crystal & symmetry & system & theory & remark & result \\
\hline
Sc$_2$Ni$_6$B & Fm-3m, #225 & [110] axis strained by +2.4%, remaining dimensions unchanged & rMS-RPBEl & - & density of states within about 0.2 eV of the Fermi level 0.653 states/eV per atom \\
HfCo$_2$NiSi$_5$ & P3m1, #156 & uniaxially strained by +1.6% along [0001] & WC & - & density of states within about 0.2 eV of the Fermi level 0.381 states/eV per atom \\
Ni$_5$AuIn$_2$ & I4/mmm, #139 & lattice fixed to that of CoNi$_5$In$_2$ & r²SCAN & - & density of states within about 0.2 eV of the Fermi level 0.652 states/eV per atom; spin polarisation near the Fermi level -61.28 %; shear modulus (Hill average) 82.46 GPa; Young's modulus (Hill average) 220.2 GPa; elastic constant C11 366.6 GPa; elastic constant C12 128.3 GPa \\
AgInS$_2$ (silver indium sulfide) & R-3m, #166 & at 8 GPa & GGA-PBEsol & - & density of states within about 0.2 eV of the Fermi level 0.193 states/eV per atom; mean Fermi velocity 3.838 10⁵ m/s \\
Zr$_2$CoRuSi$_2$ & C2/m, #12 & - & HSE & - & density of states within about 0.2 eV of the Fermi level 0.324 states/eV per atom; shear modulus (Hill average) 117.0 GPa; Young's modulus (Hill average) 292.8 GPa; Poisson's ratio (Hill average) 0.251; longitudinal speed of sound in a polycrystal 6.970 km/s; transverse speed of sound in a polycrystal 4.019 km/s \\
IrNi$_3$Cu$_3$Al & R3m, #160 & - & GGA-PBEsol & - & density of states within about 0.2 eV of the Fermi level 0.808 states/eV per atom \\
Ag$_4$Al$_3$ & I4mm, #107 & under biaxial strain of -1.2% in the (001) plane & mBEEF & doubtful & density of states within about 0.2 eV of the Fermi level 0.364 states/eV per atom \\
BaMgZn2 & R3m & +1% uniaxial strain along [0001] & GGA-PBEsol & - & density of states within about 0.2 eV of the Fermi level 0.748 states/eV per atom; mean Fermi velocity 3.943 10⁵ m/s; energy relative to the unstrained cell 0.332 meV/atom; uniaxial stress, positive in tension 0.388 GPa \\